Relaxed structures from a DFT study of Sb on B's site in BAs (F-43m)

They can include metastable forms and reference structures, such as a clean host or a free molecule. Learned potentials proposed many of the starting structures, and made any amorphous part.

A periodic cell (As108B107Sb, charge +1, net moment 1 μB), relaxed in HSE06:
216
Lattice="0 14.3535 0 -14.3535 0 0 0 0 14.3535" pbc="T T T"
B -7.179 2.394 0.001
B -2.461 2.457 0.01
B -4.814 4.81 0.005
B -0.002 4.792 0.001
B -11.96 7.175 0.001
B -7.179 7.175 0.001
B -2.398 7.175 0.001
B -9.544 9.539 0.005
B -0.002 9.557 0.001
B -11.897 11.893 0.01
B -7.179 11.956 0.001
B -9.561 14.351 0.001
B -4.797 14.351 0.001
Sb -0.002 14.351 0.002
As -8.369 1.197 1.2
As -3.606 1.196 1.199
As -10.72 3.633 1.202
As -5.988 3.592 1.199
As -1.2 3.602 1.199
As -13.157 5.984 1.2
As -8.363 5.99 1.2
As -3.596 5.984 1.199
As -10.762 8.365 1.199
As -5.994 8.359 1.2
As -1.201 8.365 1.2
As -13.158 10.748 1.199
As -3.638 10.716 1.202
As -8.369 10.757 1.199
As -10.752 13.154 1.199
As -5.988 13.153 1.2
As -12.912 1.442 1.445
As -1.447 12.907 1.446
B -9.557 2.396 2.399
B -4.793 2.395 2.398
B -11.958 4.796 2.399
B -7.178 4.787 2.397
B -2.399 4.789 2.398
B -9.567 7.176 2.397
B -4.791 7.174 2.397
B -0.002 7.175 2.397
B -11.959 9.561 2.398
B -7.18 9.563 2.397
B -2.4 9.553 2.399
B -9.565 11.955 2.398
B -4.8 11.954 2.399
B -7.179 14.351 2.397
B -2.461 0.006 2.46
B -0.011 2.457 2.46
B -14.347 11.893 2.46
B -11.897 14.343 2.46
As -10.72 1.198 3.637
As -5.988 1.196 3.596
As -1.2 1.196 3.605
As -13.155 3.633 3.637
As -8.368 3.592 3.596
As -3.592 3.588 3.591
As -10.761 5.985 3.596
As -5.983 5.979 3.593
As -1.2 5.984 3.596
As -13.158 8.365 3.596
As -8.375 8.371 3.593
As -3.597 8.364 3.596
As -1.202 10.716 3.637
As -10.766 10.761 3.592
As -5.99 10.757 3.596
As -13.158 13.154 3.605
As -8.369 13.154 3.596
As -3.638 13.151 3.637
B -4.814 0.002 4.814
B -11.958 2.396 4.8
B -7.178 2.394 4.79
B -2.399 2.395 4.792
B -9.569 4.785 4.788
B -4.788 4.784 4.787
B -0.006 4.81 4.814
B -11.96 7.176 4.79
B -7.179 7.175 4.787
B -2.398 7.174 4.79
B -14.352 9.539 4.814
B -9.57 9.566 4.787
B -4.789 9.565 4.788
B -11.959 11.955 4.792
B -7.18 11.956 4.79
B -2.4 11.954 4.8
B -9.544 14.347 4.814
B -0.002 14.351 4.796
As -13.157 1.197 5.988
As -8.363 1.196 5.994
As -3.596 1.196 5.988
As -10.761 3.592 5.989
As -5.983 3.589 5.982
As -1.2 3.592 5.988
As -13.158 5.99 5.994
As -8.374 5.98 5.983
As -3.594 5.979 5.982
As -10.764 8.371 5.982
As -5.984 8.37 5.983
As -1.2 8.359 5.994
As -13.158 10.757 5.988
As -8.375 10.76 5.982
As -3.597 10.757 5.989
As -10.762 13.154 5.988
As -5.994 13.153 5.994
As -1.201 13.153 5.988
B -9.567 2.394 7.179
B -4.791 2.394 7.177
B -0.002 2.394 7.178
B -11.96 4.787 7.179
B -7.179 4.784 7.178
B -2.398 4.787 7.177
B -9.57 7.175 7.178
B -4.788 7.175 7.178
B -0.002 7.175 7.178
B -11.96 9.563 7.177
B -7.179 9.566 7.178
B -2.398 9.563 7.179
B -9.567 11.956 7.177
B -4.791 11.956 7.179
B -0.002 11.956 7.178
B -11.96 14.351 7.178
B -7.179 14.351 7.178
B -2.398 14.351 7.178
As -10.762 1.196 8.369
As -5.994 1.196 8.363
As -1.201 1.197 8.369
As -13.158 3.592 8.369
As -8.375 3.589 8.374
As -3.597 3.592 8.368
As -10.764 5.979 8.374
As -5.984 5.98 8.373
As -1.2 5.99 8.363
As -13.158 8.359 8.363
As -8.374 8.37 8.373
As -3.594 8.371 8.374
As -10.761 10.757 8.368
As -5.983 10.76 8.374
As -1.2 10.757 8.369
As -13.157 13.153 8.369
As -8.363 13.153 8.363
As -3.596 13.154 8.369
B -9.544 0.002 9.543
B -14.352 4.81 9.543
B -0.006 9.539 9.543
B -4.814 14.348 9.543
B -11.959 2.395 9.564
B -7.18 2.394 9.566
B -2.4 2.396 9.557
B -9.57 4.784 9.569
B -4.789 4.785 9.568
B -11.96 7.174 9.566
B -7.179 7.175 9.569
B -2.398 7.176 9.566
B -9.569 9.565 9.568
B -4.788 9.566 9.569
B -11.958 11.954 9.557
B -7.178 11.956 9.566
B -2.399 11.955 9.564
B -0.002 14.351 9.56
As -3.638 1.198 10.719
As -1.203 3.633 10.719
As -13.155 10.716 10.719
As -10.72 13.151 10.719
As -13.158 1.196 10.751
As -8.369 1.196 10.761
As -10.766 3.588 10.765
As -5.99 3.592 10.761
As -13.158 5.984 10.761
As -8.375 5.979 10.764
As -3.597 5.985 10.761
As -10.761 8.364 10.761
As -5.983 8.371 10.763
As -1.2 8.365 10.761
As -8.368 10.757 10.761
As -3.592 10.761 10.765
As -5.988 13.154 10.761
As -1.2 13.154 10.751
B -11.897 0.007 11.896
B -14.347 2.457 11.896
B -0.011 11.893 11.896
B -2.461 14.343 11.896
B -9.565 2.395 11.958
B -4.8 2.396 11.957
B -11.959 4.789 11.958
B -7.18 4.787 11.959
B -2.4 4.796 11.957
B -9.567 7.174 11.959
B -4.791 7.176 11.959
B -0.002 7.175 11.959
B -11.958 9.553 11.957
B -7.178 9.563 11.959
B -2.399 9.561 11.958
B -9.557 11.954 11.957
B -4.793 11.955 11.958
B -7.179 14.351 11.959
As -1.446 1.442 12.911
As -12.912 12.908 12.911
As -10.752 1.196 13.157
As -5.988 1.197 13.156
As -13.158 3.602 13.157
As -8.369 3.592 13.157
As -3.638 3.633 13.155
As -10.762 5.984 13.157
As -5.994 5.99 13.157
As -1.201 5.984 13.156
As -13.157 8.365 13.156
As -8.363 8.359 13.157
As -3.596 8.365 13.157
As -10.72 10.716 13.155
As -1.2 10.748 13.157
As -5.988 10.757 13.157
As -8.369 13.153 13.156
As -3.606 13.154 13.157
B -11.897 2.457 14.346
B -2.461 11.893 14.346
B -9.544 4.81 14.351
B -4.814 9.539 14.351
